DFT results

Task: estimate the DFT-r2SCAN result for the (11-20) surface plane of LaY4Se5 (R-3m) (4.0 Å thick film).
Answer: density of states N(E) averaged over approximately E_F ± 0.2 eV 0.827 states/eV per atom

Task: estimate the r2SCAN+rVV10 result for a gallium dopant on a tantalum site in α-ditantalum carbide (P-3m1) (substitution level 1/18).
Answer: density of states N(E) averaged over approximately E_F ± 0.4 eV 0.259 states/eV per atom

Task: estimate the HSE12 result for the (11-20) surface plane of lutetium oxyselenide (P-3m1) (5.6 Å thick film).
Answer: calculated direct band gap 2.840 eV

Q: What does DFT (LDA) give for a neutral Pb interstitial in K2PbCr2O8 (R-3m) (26-atom cell, from the pure elements) (remark: doubtful: it includes the strain energy of another functional's geometry)?
A: The defect formation enthalpy ΔH_f is 3.88 eV.

Task: estimate the r2SCAN+SOC result for a neutral germanium-on-aluminum antisite in CaPt2AlGe (P4/nmm) (30 atoms per supercell, pure elements as reference) (remark: doubtful: it includes the strain energy of another functional's geometry).
Answer: defect formation enthalpy ΔH_f 0.70 eV

Q: What does DFT (LDA) give for the (11-20) surface of CaCuAs (P-6m2) (8.1 Å film)?
A: The density of states N(E) averaged over approximately E_F ± 0.2 eV is 0.145 states/eV per atom.

Task: estimate the DFT-HSE06 result for ZrTa7C4 (P3m1).
Answer: formation enthalpy -0.77 eV atom⁻¹

Task: estimate the r2SCAN+SOC result for the (001) surface plane of TiTaSn (I4/mmm) (7.3 Å thick film).
Answer: density of states N(E) averaged over approximately E_F ± 0.2 eV 0.674 states/eV per atom